Calculated properties

According to r²SCAN, Zr₇Pd₃ intermetallic (P6₃mc, no. 186) has a colour parameter L* of 80, a CIELAB a* of 1, a b* of 2 and a CIELAB chroma C* of 2.